Computed values

Mo1 N2 Ta1 (P6_3/mmc), substitutional carbon on the nitrogen site (CN), 1-in-16 replacement by PBE (remark: doubtful: the cells may differ in a second way, such as a distortion that only some of them made, so their differences needn't come from the stated change) -> substitution energy E_sub 0.88 eV
Al6As4PSb (Cm), Sn substituting for Al (site 5 of 6), 1 in 12 by MACE-MPA-0 (machine-learned potential) -> substitution energy E_sub 0.87 eV
As1 B2 Sb1 (R3m), substitutional silicon on the antimony site (SiSb), 1-in-7 replacement by PBE -> substitution energy E_sub -0.63 eV
In1 N4 Sc3 (Pmmm), substitutional cadmium on the indium site (CdIn), 1-in-4 replacement by PBE -> substitution energy E_sub 1.56 eV
Ce1 La1 Ru4 (F-43m), substitutional barium on the cerium site (BaCe), 1-in-4 replacement by PBEsol (remark: doubtful) -> substitution energy E_sub 2.34 eV
chalcopyrite copper gallium selenide, substitutional cadmium on the gallium site (CdGa), 1-in-8 replacement by PBE (remark: doubtful: it includes the strain energy of another functional's geometry) -> substitution energy E_sub 0.61 eV
TaSn2Se6 (P-3m1), Sb substituting for Sn, 1 in 8 by rev-vdW-DF2 (remark: doubtful: it includes the strain energy of another functional's geometry) -> substitution energy E_sub 0.67 eV
Al6 Nb1 Ta1 (C2/m), substitutional iron on the aluminum site (FeAl) (next to 8 Al, 2 Nb and 2 Ta), 1-in-18 replacement by PBE (remark: doubtful: it includes the strain energy of another functional's geometry) -> substitution energy E_sub 1.01 eV